DFT results

Ti-Pt-In compound Ti12PtIn3 (space group #123), Va_{Ti}[0] center (site 1 of 5), 32-atom cell by SG4 -> density of states within about 0.4 eV of the Fermi level 1.378 states/eV per atom
Hf-Ta-Nb compound HfTaNb6 (space group #38), Ta_{Nb}[0] center (site 2 of 4), 32-atom cell by DFT-r2SCAN -> density of states within about 0.4 eV of the Fermi level 1.334 states/eV per atom
calcium aluminum silicide (Ca2Al3Si4) (space group #4), Al_{Ca}[0] center (18-fold site), 36-atom cell by r²SCAN-L -> density of states within about 0.4 eV of the Fermi level 0.339 states/eV per atom
Ta-Pd compound TaPd (space group #129), Bi_{Pd} center, 1 in 16 by r²SCAN+SOC -> density of states within about 0.4 eV of the Fermi level 0.638 states/eV per atom
titanium molybdenum selenide (TiMo2Se6) (space group #156) by mBEEF -> density of states within about 0.4 eV of the Fermi level 0.185 states/eV per atom
Mg5PdIn (space group P4/mmm), Cd substituting for In, 1 in 4 by OFR2 -> density of states within about 0.4 eV of the Fermi level 0.369 states/eV per atom
SrLa3Rh8 (space group R3m), neutral La vacancy (next to 1 La, 12 Rh and 3 Sr), 36-atom cell by r²SCAN+SOC -> density of states within about 0.4 eV of the Fermi level 0.840 states/eV per atom
Y-Pd-Ga compound Y2PdGa7 (space group #115) by DFT-HSE06 -> density of states within about 0.4 eV of the Fermi level 0.248 states/eV per atom